Computed values

compound	space group	system	theory	remark	result
silver	Fm-3m, No. 225	pair of substitutional In and Pt atoms on the Ag sublattice, 108-site supercell, pair separation 2.78 Å, lattice-site separation 2.90 Å, 4 common host neighbors	PBEsol on rescaled r2SCAN geometries	the same calculation in r2SCAN missed its lab check on indium's pairs in Cu and Ag	E_b (positive if bound) 0.113 eV
reaction TiCpCl2* → TiCpCl* + Cl* on Si-terminated C49-TiSi2(021) (axes a < c < b)	-	-	harmonic transition-state theory on r2SCAN+rVV10//rev-vdW-DF2	the same calculation in rev-vdW-DF2 missed its lab check on barriers; the surface itself rearranges; a much lower path may exist	log10 of the forward rate constant in s⁻¹ at 200 °C 2.7; log10 of the forward rate constant in s⁻¹ at 300 °C 4.6; log10 of the forward rate constant in s⁻¹ at 400 °C 5.9; log10 of the backward rate constant in site⁻¹ s⁻¹ at 300 °C and unit coverages 3.3
gaseous SiOCl2	-	name: dichlorooxosilicon	ωB97X-D3(BJ)	-	ω_harm (mode 1 of 6, numbered by increasing wavenumber) 204 cm^-1; ω_harm (mode 2 of 6, numbered by increasing wavenumber) 276 cm^-1; ω_harm (mode 3 of 6, numbered by increasing wavenumber) 301 cm^-1; ω_harm (mode 4 of 6, numbered by increasing wavenumber) 516 cm^-1; ω_harm (mode 5 of 6, numbered by increasing wavenumber) 656 cm^-1; ω_harm (mode 6 of 6, numbered by increasing wavenumber) 1300 cm^-1
gas-phase EI fragmentation pathway IrO2(OH) + e⁻ → IrO(OH) + O⁺ + 2e⁻	-	-	B2GP-PLYP-D3(BJ)//ωB97X-D3(BJ)	not checked against measurements	thermochemical threshold E_th(0 K) 18.39 eV
amorphous In-Ga-Zn oxide (In:Ga:Zn = 1:1:4)	-	H atom (of a hydroxyl; nearest O at 1.003 and 1.73 Å; its O has Zn at 2.03 Å (which has 4 O), Zn at 2.05 Å (4 O), Zn at 2.10 Å (4 O)) at interstitial H (charge -1; as a hydroxyl; nearest metals Zn at 2.5 Å, Zn at 2.5 Å, Zn at 2.5 Å, Zn at 2.6 Å and Zn at 3.1 Å)	LAK on r2SCAN geometries	such values missed their lab check, which had only other elements; a learned potential made the glass; metals trap two of the electrons, and in HSE06 such forms are almost never as stable as charge +1	²H quadrupole coupling constant C_Q 0.185 MHz; quadrupolar asymmetry parameter η_Q 0.03
N at the (11-24)[1-100] symmetric tilt grain boundary of hcp Ru	-	solute coverage of one atom per 0.65 nm²	r2SCAN	only its sign was checked against measurements; the host has moments that may be an artifact	effect of solute on work of separation, per solute atom, Rice-Wang (positive = cohesion-enhancing, negative = embrittling), without solute rearrangement to other surface sites -0.93 eV; change in work of separation per unit area (solute left in its as-cleaved position) -0.23 J/m2
dissociation of adsorbed Ta(C2H5)I4 into Ta(C2H4)I4* and H* on Al-terminated Al3Ta(110)	-	-	harmonic transition-state theory on rev-vdW-DF2	this method missed its lab check on barriers; a lower minimum than the products' lies just after the saddle	log10 of the backward rate constant in site⁻¹ s⁻¹ at 300 °C and unit coverages 5.2
amorphous phase of In-Ga-Zn-O with 1:1:2 cation stoichiometry	-	O atom (bonded to 2 In and 2 Zn at 1.96 to 2.28 Å), quenched structure 5, no defects	HSE06 on r2SCAN geometries	such values missed their lab check; a learned potential made the glass	¹⁷O C_Q -1.99 MHz